Calculations on SrPtO3 in P6322 (on the lattice of CaPtO3) with TASK yield a hole effective mass (harmonic mean over directions) of 1.967 m₀. Calculations on orthorhombic barium strontium gold oxide (Ba3SrAu2O) in Cmmm, No. 65 with r²SCAN (remark: doubtful: it includes the strain energy of another functional's geometry) yield a formation energy per atom of -1.20 eV per atom. With r²SCAN, we obtain for tetragonal Ca2Hf2Ni11Pd intermetallic in I4/mmm, No. 139 an electronic density of states near the Fermi level (within about 0.4 eV) of 0.676 states/eV per atom, a degree of spin polarisation around E_F of -50.35 % and a maximum site-projected spin moment of 0.414 μ_B. With GGA-PBEsol, we obtain for tetragonal MgVCo4Ga2 intermetallic in P4/mmm, No. 123 (on the lattice of MgVRh4Ga2) a net magnetic moment μ of 0.16 μB/atom. With SCAN, we obtain for NbRuCoPt in Pmmm an electronic density of states near the Fermi level (within about 0.2 eV) of 0.516 states/eV per atom and a ⟨v_F⟩ of 4.531 10⁵ m/s. With M06-SX, we obtain for trigonal barium iridium platinum oxide (BaIrPtO6) in P312, No. 149 (-0.5% biaxial strain in the (0001) plane) a net magnetic moment μ of 0.33 μB/atom. Calculations on monoclinic titanium vanadium platinum sulfide (TiVPtS6) in Cm, No. 8 (-1% biaxial strain in the (010) plane) with r2SCAN+rVV10 yield a net magnetic moment μ of 0.11 μB/atom. Calculations on tetragonal Pd3Ni3GeSi5 in P4mm, No. 99 with optB86b-vdW yield a formation energy per atom of -0.40 eV per atom. With r²SCAN, we obtain for Sb2TeO6 in Cmce (remark: doubtful: it relaxed to a cell whose proportions differ from the given one's by over 8%) a CBM effective mass of 0.40 m₀. With GGA-PBEsol, we obtain for NiAg in Pmma (no spin) a computed band gap of 0.00 eV. Calculations on monoclinic ordered Pb2ZnSe1.5Te1.5 in C2/m, No. 12 (at 6 GPa) with SOGGA yield a computed band gap of 0.00 eV. With r²SCAN, we obtain for tetragonal Nb5Mo3 intermetallic in P4/mmm, No. 123 (-0.8% uniaxial strain along [001]) a cell parameter a of 3.239 Å, a cell parameter along the c axis of 12.91 Å, a volumetric mass density of 9.225 g/cm^3, an average nearest-neighbour interatomic distance of 2.773 Å, a shortest Nb nearest-neighbour distance of 2.764 Å and a maximum distance from Nb to its first-shell neighbors of 3.299 Å. With MACE-MPA-0 (machine-learned potential), we obtain for trigonal ZrV2SiC4 in P3m1, No. 156 (remark: without LO-TO splitting) a highest phonon wavenumber at q = 0 (without LO–TO splitting) of 651 cm-1. With evGW@r2SCAN, we obtain for tetragonal Ba2AgLiTe2F2 in P-4m2, No. 115 a computed band gap of 3.70 eV. With DSH, we obtain for monoclinic ordered Rb1.5Li0.5AgBi in Pm, No. 6 a computed direct gap E_g,dir of 1.443 eV. With GGA-PBEsol, we obtain for trigonal VSnS2Se2 in P-3m1, No. 164 an electronic density of states near the Fermi level (within about 0.2 eV) of 0.282 states/eV per atom, a degree of spin polarisation around E_F of 70.73 % and a maximum site-projected spin moment of 1.119 μ_B. With RPA@r2SCAN, we obtain for orthorhombic germanium selenide in Pmma, No. 51 a formation energy per atom of -0.18 eV per atom. In the lab, GeSe (Pnma) shows a formation enthalpy of -0.261 eV/atom (298.15 K, fluorine combustion calorimetry). With r²SCAN, we obtain for TaNiB in Cmcm (at 4 GPa) a cell parameter a of 3.249 Å, a b of 13.15 Å, a cell parameter along the c axis of 3.039 Å, a volumetric mass density of 12.81 g/cm^3, an average nearest-neighbour interatomic distance of 2.127 Å and a shortest B nearest-neighbour distance of 1.783 Å. With HSE, we obtain for orthorhombic Hf2NbGa intermetallic in Cmcm, No. 63 (on the lattice of Hf2NbAl) a computed band gap of 0.00 eV. With MACE-MPA-0 (machine-learned potential), we obtain for Cu2ZnSnSTe3 in Cm an arithmetic mean of the Voigt and Reuss shear moduli of 17.80 GPa, an E_VRH of 47.30 GPa, a Poisson's ratio (Voigt–Reuss–Hill average) of 0.329, an aggregate compressional wave velocity V_P of 3.544 km s⁻¹, a shear sound speed (polycrystalline) of 1.791 km s⁻¹ and a Debye temperature (elastic) of 198.9 K. With optB88-vdW, we obtain for half-Heusler LiInSn a Poisson's ratio (Voigt–Reuss–Hill average) of 0.237, an aggregate compressional wave velocity V_P of 3.446 km s⁻¹, a shear sound speed (polycrystalline) of 2.024 km s⁻¹ and a Debye temperature (elastic) of 223.0 K. With HSE, we obtain for Fe2O3 in Ia-3 a computed band gap of 2.26 eV. In experiments on it, the band gap is 1.9 eV (β). With r²SCAN, we obtain for hexagonal chromium iron boride (CrFeB4) in P6/mmm, No. 191 (remark: doubtful: it relaxed to a cell whose proportions differ from the given one's by over 8%) a formation energy per atom of -0.15 eV per atom. With TASK, we obtain for monoclinic Pb3Be3S2Se4 in Cm, No. 8 (+1.5% uniaxial strain along [010]) a computed band gap of 2.17 eV. With MACE-MPA-0 (machine-learned potential), we obtain for tetragonal Fe4Pd3 intermetallic in I4/mmm, No. 139 a frequency of the lowest Γ-point optical mode (negative values denote imaginary frequencies) of 66.45 cm-1. Calculations on rhombohedral ordered In0.5Al0.5Sb in R3m, No. 160 (+1% biaxial strain in the (0001) plane) with GGA-PBEsol yield a hole effective mass (harmonic mean over directions) of 0.063 m₀, an elastic strain energy of 1.941 meV atom⁻¹ and a mean in-plane stress (negative in compression) of 0.972 GPa. With HSE, we obtain for Mo2ZrSe5Te in P3m1 a computed band gap of 0.00 eV. With RPA@r2SCAN, we obtain for rhombohedral hafnium tantalum vanadium carbide (HfTa2VC3) in R3m, No. 160 a formation energy per atom of -0.61 eV per atom. With mBEEF, we obtain for tetragonal lanthanum bismuth sulfide (LaBiS) in P4/nmm, No. 129 a cell volume per atom of 27.9 Å^3/atom. With GGA-PBEsol, we obtain for FeNiAl2 in P4/mmm a bulk modulus K of 184 GPa. With HSE06+D3, we obtain for trigonal silicon diselenide in P-3m1, No. 164 (+1.5% biaxial strain in the (0001) plane) a cell parameter a of 3.510 Å, a cell parameter along the c axis of 6.213 Å, a volumetric mass density of 4.660 g/cm^3, an average nearest-neighbour interatomic distance of 2.462 Å, a shortest Se nearest-neighbour distance of 2.462 Å and a maximum distance from Se to its first-shell neighbors of 2.462 Å. Experiment gives unstrained SiSe2 (Ibam) a density of 3.65 g/cm³. With GFN1-xTB (tight binding), we obtain for Si2CGe in Cmm2 (+3% uniaxial strain along [001], other dimensions held) an electronic density of states near the Fermi level (within about 0.4 eV) of 0.056 states/eV per atom.